DFT results

gaseous [ZnH(OEt)]2 | PBE0-D3(BJ) | R(Zn-H), central atom-ligand: 1.517 Å | R(Zn-O), central atom-ligand: 1.936 Å | IAO atomic charge at the Zn centre: 1.25 e | QTAIM atomic charge q(Zn) at the central atom: 1.01 e | intramolecular distance between the two central atoms: 2.953 Å
gaseous ZnHMe, name: hydrido(methyl)zinc | ωB97X-D3(BJ) | Zn–H interatomic distance (central atom to ligand): 1.542 Å | internuclear separation R(Zn–C): 1.942 Å | bond angle ∠(C–Zn–H): 180 degrees
gaseous ZnH(NHtBu), name: (tert-butylamido)hydridozinc | ωB97X-D3(BJ) | Zn–H interatomic distance (central atom to ligand): 1.525 Å | internuclear separation R(Zn–N): 1.814 Å | bond angle ∠(H–Zn–N): 179 degrees
gaseous ZnH(SiH3) | PBE0-D3(BJ) | R(Zn-H), central atom-ligand: 1.539 Å | R(Zn-Si), central atom-ligand: 2.358 Å | IAO atomic charge at the Zn centre: 1.00 e | QTAIM atomic charge q(Zn) at the central atom: 0.51 e
gaseous ZnH(iPr), name: hydrido(isopropyl)zinc | ωB97X-D3(BJ) | Zn–H interatomic distance (central atom to ligand): 1.546 Å | Zn–C interatomic distance (central atom to ligand): 1.961 Å | bond angle ∠(C–Zn–H): 180 degrees
gaseous [ZnH(NEtMe)]2 | PBE0-D3(BJ) | R(Zn-H), central atom-ligand: 1.538 Å | R(Zn-N), central atom-ligand: 2.030 Å | IAO atomic charge at the Zn centre: 1.21 e | QTAIM atomic charge q(Zn) at the central atom: 0.93 e | intramolecular distance between the two central atoms: 2.868 Å
gaseous ZnHI⁻, doublet, anion of: hydridoiodozinc | ωB97X-D3(BJ) | internuclear separation R(Zn–H): 1.634 Å | internuclear separation R(Zn–I): 2.664 Å | bond angle ∠(H–Zn–I): 117 degrees
gaseous ZnH(OiPr)⁻, doublet, anion of: hydrido(isopropoxo)zinc | ωB97X-D3(BJ) (remark: the ion is at best metastable) | Zn–H interatomic distance (central atom to ligand): 1.627 Å | internuclear separation R(Zn–O): 1.904 Å | bond angle ∠(H–Zn–O): 122 degrees
gaseous ZnH(OMe), name: hydrido(methoxo)zinc | ωB97X-D3(BJ) | Zn–H interatomic distance (central atom to ligand): 1.513 Å | internuclear separation R(Zn–O): 1.771 Å | bond angle ∠(H–Zn–O): 176 degrees
gaseous ZnH(SiH3)⁺, doublet, cation of: hydrido(silyl)zinc | ωB97X-D3(BJ) | Zn–H interatomic distance (central atom to ligand): 1.546 Å | internuclear separation R(Zn–Si): 2.633 Å | bond angle ∠(H–Zn–Si): 180 degrees
gaseous ZnH(NH2) | PBE0-D3(BJ) | R(Zn-H), central atom-ligand: 1.504 Å | R(Zn-N), central atom-ligand: 1.805 Å | IAO atomic charge at the Zn centre: 1.17 e | QTAIM atomic charge q(Zn) at the central atom: 0.88 e
gaseous [ZnHI]2 | PBE0-D3(BJ) | R(Zn-H), central atom-ligand: 1.530 Å | R(Zn-I), central atom-ligand: 2.633 Å | IAO atomic charge at the Zn centre: 1.12 e | QTAIM atomic charge q(Zn) at the central atom: 0.78 e | intramolecular distance between the two central atoms: 3.476 Å